First-principles data

An O atom (bonded to 2 In and 1 Ga; 3.60 Å from the defect) at an O vacancy (charge 0; the missing O was bonded to 3 In; nearest metals In at 1.6 Å, In at 1.8 Å, In at 2.3 Å, Ga at 3.6 Å and In at 3.8 Å) in amorphous indium gallium oxide with an atomic In:Ga ratio of 3:1 was studied in HSE06 on r²SCAN geometries (remark: such values missed their lab check; a learned potential made the glass), where its quadrupole coupling C_Q of ¹⁷O equals 4.44 MHz.
Within HSE06 on r²SCAN geometries, an O atom (bonded to 2 In, 1 Ga and 1 Zn; 3.84 Å from the defect) at an O vacancy (charge +2; the missing O was bonded to 2 In, 1 Ga and 1 Zn; nearest metals In at 2.3 Å, In at 2.3 Å, Ga at 2.3 Å, Zn at 2.4 Å and Ga at 3.6 Å) in amorphous oxide with a metal composition of In:Ga:Zn = 3:2:1 (remark: such values missed their lab check; a learned potential made the glass; includes a lasting rearrangement of the glass) is found to have a quadrupole coupling C_Q of ¹⁷O of -3.39 MHz.
An O atom (bonded to 2 In and 2 Zn; 3.92 Å from the defect) at an O vacancy holding one H (charge +1; as H on metal; the missing O was bonded to 2 In and 2 Zn; nearest metals Zn at 1.9 Å, In at 2.0 Å, Zn at 2.3 Å, In at 2.4 Å and Zn at 3.3 Å) in amorphous indium zinc oxide with an atomic In:Zn ratio of 1:2 was studied in r2SCAN (remark: such values missed their lab check; a learned potential made the glass), where its quadrupole coupling C_Q of ¹⁷O equals -1.39 MHz and its field-gradient asymmetry η equals 0.26.
Within LAK on r²SCAN geometries, an O atom (bonded to 2 In, 1 Ga and 1 Zn; to 1 In, 1 Ga and 1 Zn without the defect; 3.73 Å from the defect) at interstitial H (charge -1; as a hydroxyl; nearest metals In at 2.5 Å, Zn at 2.6 Å, In at 2.7 Å, In at 2.7 Å and Zn at 2.8 Å) in amorphous oxide with a metal composition of In:Ga:Zn = 1:2:1 (remark: such values missed their lab check; a learned potential made the glass; it may ionize in a larger cell; metals trap two of the electrons, and in HSE06 such forms are almost never as stable as charge +1; includes a lasting rearrangement of the glass) is found to have a quadrupole coupling C_Q of ¹⁷O of 3.48 MHz.
Within HSE06 on r²SCAN geometries, an O atom (bonded to 2 In, 1 Ga and 1 Zn; 3.37 Å from the defect) at two interstitial H from a split H2 (charge 0; as one H on metal and a hydroxyl; the metals nearest to either H are Zn at 1.9 Å, In at 1.9 Å, Ga at 2.4 Å, In at 2.5 Å and Zn at 3.2 Å) in InGaZnO₄ in a low-density amorphous state at 4.75 g/cm³ (remark: such values missed their lab check; a learned potential made the glass) is found to have a quadrupole coupling C_Q of ¹⁷O of 2.02 MHz.
Within r²SCAN with semicore states, an O atom (bonded to 2 Ga and 2 Zn at 1.89 to 2.04 Å) in amorphous gallium zinc oxide with an atomic Ga:Zn ratio of 5:1 (melt-quench model no. 7, without defects) (remark: such values missed their lab check; a learned potential made the glass) is found to have a quadrupole coupling C_Q of ¹⁷O of 3.07 MHz.
Within HSE06 on r²SCAN geometries, an O atom (of a hydroxyl; neighbours Zn at 1.98 Å (which has 4 O), In at 2.17 Å (6 O); H at 0.968 Å; 0.97 Å from the defect) at interstitial H (charge -1; as a hydroxyl; nearest metals Zn at 2.4 Å, In at 2.7 Å, In at 3.1 Å, Ga at 3.1 Å and Ga at 3.2 Å) in amorphous oxide with a metal composition of In:Ga:Zn = 4:1:1 (remark: such values missed their lab check; a learned potential made the glass; it may ionize in a larger cell; metals trap two of the electrons, and in HSE06 such forms are almost never as stable as charge +1; includes a lasting rearrangement of the glass; the sign means little, as η is near 1) is found to have a quadrupole coupling C_Q of ¹⁷O of -6.54 MHz and a field-gradient asymmetry η of 0.91.
An O atom (bonded to 1 In and 4 Zn; 3.26 Å from the defect) at an O vacancy (charge 0; the missing O was bonded to 1 In and 3 Zn; nearest metals In at 1.7 Å, Zn at 1.8 Å, Zn at 2.1 Å, Zn at 2.5 Å and In at 3.3 Å) in amorphous indium zinc oxide with an atomic In:Zn ratio of 1:3 was studied in LAK on r²SCAN geometries (remark: such values missed their lab check; a learned potential made the glass; it may ionize in a larger cell), where its quadrupole coupling C_Q of ¹⁷O equals 2.80 MHz.
An O atom (neighbours Ga at 1.86 Å (which has 4 O), Ga at 1.96 Å (3 O), In at 2.14 Å (6 O); 2.28 Å from the defect) at an O vacancy (charge 0; the missing O was bonded to 3 Ga; nearest metals Ga at 1.2 Å, Ga at 1.7 Å, Ga at 3.0 Å, Zn at 3.1 Å and Ga at 3.5 Å) in amorphous oxide with a metal composition of In:Ga:Zn = 1:4:1 was studied in r2SCAN (remark: such values missed their lab check; a learned potential made the glass), where its quadrupole coupling C_Q of ¹⁷O equals 5.51 MHz and its field-gradient asymmetry η equals 0.64.
An O atom (bonded to 1 Ga and 2 Zn; 3.16 Å from the defect) at an O vacancy holding one H (charge +1; as H on metal; the missing O was bonded to 1 Ga and 3 Zn; nearest metals Zn at 2.0 Å, Zn at 2.0 Å, Ga at 2.1 Å, Zn at 2.1 Å and Ga at 3.2 Å) in amorphous gallium zinc oxide with an atomic Ga:Zn ratio of 1:1 was studied in r2SCAN (remark: such values missed their lab check; a learned potential made the glass; the sign means little, as η is near 1), where its quadrupole coupling C_Q of ¹⁷O equals 4.65 MHz and its field-gradient asymmetry η equals 0.93.
An O atom (bonded to 4 In; 3.19 Å from the defect) at an O vacancy with one H 3.7 Å away (charge -1; as H on metal; the missing O was bonded to 3 In; the metals nearest to the vacant site are In at 1.9 Å, In at 2.0 Å, In at 2.4 Å, In at 2.7 Å and Zn at 4.0 Å) in amorphous indium zinc oxide with an atomic In:Zn ratio of 5:1 was studied in LAK on r²SCAN geometries (remark: such values missed their lab check; a learned potential made the glass; the structure isn't a minimum in HSE06; it may ionize in a larger cell; metals trap two of the electrons, and in HSE06 such forms are almost never as stable as charge +1; the sign means little, as η is near 1), where its quadrupole coupling C_Q of ¹⁷O equals -2.07 MHz.
An O atom (bonded to 1 In, 1 Ga and 2 Zn; 3.27 Å from the defect) at interstitial H (charge -1; as a hydroxyl; nearest metals Zn at 2.3 Å, In at 2.6 Å, Ga at 2.8 Å, In at 2.9 Å and Zn at 3.0 Å) in amorphous oxide with a metal composition of In:Ga:Zn = 5:1:3 was studied in HSE06 on r²SCAN geometries (remark: such values missed their lab check; a learned potential made the glass; it may ionize in a larger cell; metals trap two of the electrons, and in HSE06 such forms are almost never as stable as charge +1), where its quadrupole coupling C_Q of ¹⁷O equals 3.65 MHz.
An O atom (bonded to 3 In; 3.65 Å from the defect) at an O vacancy holding one H (charge -1; as H on metal; the missing O was bonded to 3 In and 1 Zn; nearest metals In at 1.9 Å, In at 2.1 Å, In at 2.6 Å, Zn at 2.7 Å and In at 2.9 Å) in amorphous In-Zn oxide (In:Zn = 2:1) was studied in HSE06 on r²SCAN geometries (remark: such values missed their lab check; a learned potential made the glass; it may ionize in a larger cell; metals trap two of the electrons, and in HSE06 such forms are almost never as stable as charge +1), where its quadrupole coupling C_Q of ¹⁷O equals 5.00 MHz.
An O atom (bonded to 1 Ga and 3 Zn at 1.88 to 2.07 Å) in amorphous gallium zinc oxide with an atomic Ga:Zn ratio of 1:5 (melt-quench model no. 6, without defects) was studied in r²SCAN with semicore states (remark: such values missed their lab check; a learned potential made the glass; the sign means little, as η is near 1), where its quadrupole coupling C_Q of ¹⁷O equals 2.85 MHz.
An O atom (neighbours Zn at 1.98 Å (which has 4 O), Zn at 2.00 Å (4 O), In at 2.15 Å (5 O), In at 2.25 Å (6 O); 2.56 Å from the defect) at an O vacancy (charge 0; the missing O was bonded to 1 In and 2 Zn; nearest metals Zn at 1.6 Å, Zn at 1.6 Å, In at 2.1 Å, Zn at 2.8 Å and In at 3.0 Å) in amorphous oxide with a metal composition of In:Ga:Zn = 1:1:2 was studied in HSE06 on r²SCAN geometries (remark: such values missed their lab check; a learned potential made the glass), where its quadrupole coupling C_Q of ¹⁷O equals 2.77 MHz and its field-gradient asymmetry η equals 0.47.
An O atom (bonded to 2 Ga and 1 Zn; 2.98 Å from the defect) at an O vacancy holding one H (charge +1; as H on metal; the missing O was bonded to 3 Ga; nearest metals Ga at 1.6 Å, Ga at 2.2 Å, Ga at 2.7 Å, Zn at 3.2 Å and Ga at 3.5 Å) in amorphous gallium zinc oxide with an atomic Ga:Zn ratio of 2:1 was studied in LAK on r²SCAN geometries (remark: such values missed their lab check; a learned potential made the glass), where its quadrupole coupling C_Q of ¹⁷O equals 4.74 MHz.
Within HSE06 on r²SCAN geometries, an O atom (neighbours Ga at 1.85 Å (which has 4 O), In at 2.00 Å (5 O), In at 2.03 Å (5 O); 2.68 Å from the defect) at an O vacancy holding one H (charge +1; as H on metal; the missing O was bonded to 3 In and 1 Ga; nearest metals Ga at 1.9 Å, In at 2.3 Å, In at 2.6 Å, In at 2.7 Å and Ga at 3.6 Å) in amorphous indium gallium oxide with an atomic In:Ga ratio of 1:1 (remark: such values missed their lab check; a learned potential made the glass) is found to have a quadrupole coupling C_Q of ¹⁷O of 5.70 MHz and a field-gradient asymmetry η of 0.32.
Within r2SCAN, an O atom (bonded to 3 In and 1 Ga; 2.99 Å from the defect) at an O vacancy holding one H (charge +1; as H on metal; the missing O was bonded to 2 In and 2 Ga; nearest metals Ga at 1.8 Å, In at 2.2 Å, Ga at 2.3 Å, In at 2.4 Å and Ga at 3.4 Å) in amorphous indium gallium oxide with an atomic In:Ga ratio of 2:1 (remark: such values missed their lab check; a learned potential made the glass; the structure isn't a minimum in HSE06; the sign means little, as η is near 1) is found to have a quadrupole coupling C_Q of ¹⁷O of -3.22 MHz and a field-gradient asymmetry η of 0.97.
Within LAK on r²SCAN geometries, an O atom (neighbours Ga at 1.77 Å (which has 4 O), Ga at 1.83 Å (4 O), Ga at 2.19 Å (6 O); 3.29 Å from the defect) at an O vacancy holding one H (charge +1; as H on metal; the missing O was bonded to 3 Ga; nearest metals Ga at 1.7 Å, Ga at 1.9 Å, Ga at 2.8 Å, Ga at 2.9 Å and Ga at 3.2 Å) in amorphous form of Ga₂O₃ (remark: such values missed their lab check; a learned potential made the glass) is found to have a quadrupole coupling C_Q of ¹⁷O of 4.94 MHz and a field-gradient asymmetry η of 0.80.
An O atom (bonded to 2 In and 2 Ga; 3.19 Å from the defect) at an O vacancy (charge +2; the missing O was bonded to 2 In and 1 Ga; nearest metals In at 2.1 Å, In at 2.4 Å, Ga at 2.8 Å, Ga at 3.1 Å and Zn at 3.3 Å) in amorphous In-Ga-Zn oxide (In:Ga:Zn = 2:3:1) was studied in LAK on r²SCAN geometries (remark: such values missed their lab check; a learned potential made the glass; includes a lasting rearrangement of the glass), where its quadrupole coupling C_Q of ¹⁷O equals 3.83 MHz.
An O atom (bonded to 1 In, 1 Ga and 2 Zn; to 1 In and 2 Zn without the defect; 3.92 Å from the defect) at an O vacancy holding one H (charge -1; as H on metal; the missing O was bonded to 1 Ga and 3 Zn; nearest metals Zn at 1.7 Å, Ga at 2.1 Å, Zn at 2.5 Å, Zn at 2.8 Å and In at 2.8 Å) in amorphous oxide with a metal composition of In:Ga:Zn = 2:1:2 was studied in LAK on r²SCAN geometries (remark: such values missed their lab check; a learned potential made the glass; it may ionize in a larger cell; metals trap two of the electrons, and in HSE06 such forms are almost never as stable as charge +1), where its quadrupole coupling C_Q of ¹⁷O equals 1.59 MHz.
An O atom (bonded to 1 In and 3 Ga; 3.11 Å from the defect) at interstitial H (charge +1; as a hydroxyl; nearest metals In at 2.5 Å, In at 2.5 Å, In at 2.7 Å, Ga at 2.7 Å and Ga at 2.7 Å) in amorphous indium gallium oxide with an atomic In:Ga ratio of 1:2 was studied in r2SCAN (remark: such values missed their lab check; a learned potential made the glass), where its quadrupole coupling C_Q of ¹⁷O equals -2.14 MHz and its field-gradient asymmetry η equals 0.47.
Within LAK on r²SCAN geometries, an O atom (bonded to 1 In, 1 Ga and 2 Zn; 3.32 Å from the defect) at an O vacancy (charge 0; the missing O was bonded to 1 Ga and 3 Zn; nearest metals Zn at 1.4 Å, Ga at 1.6 Å, Zn at 2.4 Å, Zn at 2.6 Å and Zn at 3.3 Å) in amorphous oxide with a metal composition of In:Ga:Zn = 1:3:6 (remark: such values missed their lab check; a learned potential made the glass; includes a lasting rearrangement of the glass) is found to have a quadrupole coupling C_Q of ¹⁷O of 1.59 MHz.
An O atom (bonded to 3 In and 1 Zn at 2.01 to 2.22 Å) in amorphous oxide with a metal composition of In:Ga:Zn = 5:1:6 (melt-quench model no. 7, without defects) was studied in r²SCAN with semicore states (remark: such values missed their lab check; a learned potential made the glass), where its quadrupole coupling C_Q of ¹⁷O equals 1.62 MHz.
An O atom (bonded to 1 In and 3 Zn; 3.64 Å from the defect) at interstitial H (charge +1; as a hydroxyl; nearest metals Zn at 2.2 Å, Zn at 2.4 Å, Zn at 2.5 Å, Zn at 2.6 Å and Zn at 3.0 Å) in amorphous indium zinc oxide with an atomic In:Zn ratio of 1:5 was studied in LAK on r²SCAN geometries (remark: such values missed their lab check; a learned potential made the glass; includes a lasting rearrangement of the glass), where its quadrupole coupling C_Q of ¹⁷O equals 2.86 MHz.
Within HSE06 on r²SCAN geometries, an O atom (bonded to 3 In; 3.16 Å from the defect) at an O vacancy with one H 2.6 Å away (charge -1; as H on metal; the missing O was bonded to 2 In and 2 Zn; the metals nearest to the vacant site are Zn at 1.6 Å, In at 1.9 Å, In at 2.1 Å, Zn at 2.5 Å and Zn at 3.5 Å) in amorphous In-Ga-Zn oxide (In:Ga:Zn = 2:1:1) (remark: such values missed their lab check; a learned potential made the glass; metals trap two of the electrons, and in HSE06 such forms are almost never as stable as charge +1) is found to have a quadrupole coupling C_Q of ¹⁷O of 5.15 MHz.
Within LAK on r²SCAN geometries, an O atom (bonded to 1 Ga and 3 Zn; 3.78 Å from the defect) at an O vacancy holding two H (charge +2; as one H on metal and a hydroxyl; the missing O was bonded to 2 Ga and 1 Zn; nearest metals Ga at 1.9 Å, Ga at 1.9 Å, Ga at 2.9 Å, Zn at 3.0 Å and Zn at 3.3 Å) in amorphous Ga-Zn oxide (Ga:Zn = 1:2) (remark: such values missed their lab check; a learned potential made the glass) is found to have a quadrupole coupling C_Q of ¹⁷O of 2.77 MHz.
Within LAK on r²SCAN geometries, an O atom (bonded to 2 Ga and 1 Zn; 3.63 Å from the defect) at interstitial H (charge -1; as a hydroxyl; nearest metals In at 2.3 Å, Zn at 2.3 Å, Zn at 2.6 Å, In at 2.7 Å and In at 2.8 Å) in amorphous oxide with a metal composition of In:Ga:Zn = 3:1:1 (remark: such values missed their lab check; a learned potential made the glass; it may ionize in a larger cell; metals trap two of the electrons, and in HSE06 such forms are almost never as stable as charge +1) is found to have a quadrupole coupling C_Q of ¹⁷O of 3.63 MHz.
An O atom (bonded to 4 In; 2.87 Å from the defect) at an O vacancy holding one H (charge -1; as H on metal; the missing O was bonded to 1 In, 1 Ga and 2 Zn; nearest metals Ga at 1.7 Å, Zn at 1.9 Å, Zn at 1.9 Å, In at 2.6 Å and Ga at 3.2 Å) in amorphous oxide with a metal composition of In:Ga:Zn = 4:2:3 was studied in LAK on r²SCAN geometries (remark: such values missed their lab check; a learned potential made the glass; metals trap two of the electrons, and in HSE06 such forms are almost never as stable as charge +1), where its quadrupole coupling C_Q of ¹⁷O equals -2.00 MHz.
An O atom (bonded to 4 In; 2.84 Å from the defect) at two interstitial H from a split H2 (charge 0; as one H on metal and a hydroxyl; the metals nearest to either H are In at 1.7 Å, In at 2.7 Å, In at 2.8 Å, In at 2.9 Å and In at 3.2 Å) in amorphous form of In₂O₃ was studied in LAK on r²SCAN geometries (remark: such values missed their lab check; a learned potential made the glass; includes a lasting rearrangement of the glass), where its quadrupole coupling C_Q of ¹⁷O equals -3.46 MHz.
Within r2SCAN, an O atom (neighbours Ga at 1.86 Å (which has 4 O), Ga at 1.87 Å (5 O), In at 2.05 Å (5 O); 3.35 Å from the defect) at an O vacancy (charge 0; the missing O was bonded to 1 In and 2 Ga; nearest metals Ga at 1.3 Å, Ga at 1.4 Å, In at 2.6 Å, Ga at 3.3 Å and In at 3.7 Å) in amorphous indium gallium oxide with an atomic In:Ga ratio of 1:5 (remark: such values missed their lab check; a learned potential made the glass) is found to have a quadrupole coupling C_Q of ¹⁷O of 5.88 MHz and a field-gradient asymmetry η of 0.50.
Within r²SCAN with semicore states, an O atom (bonded to 3 In and 1 Ga at 1.86 to 2.28 Å) in amorphous oxide with a metal composition of In:Ga:Zn = 10:1:1 (melt-quench model no. 7, without defects) (remark: such values missed their lab check; a learned potential made the glass) is found to have a quadrupole coupling C_Q of ¹⁷O of -2.31 MHz.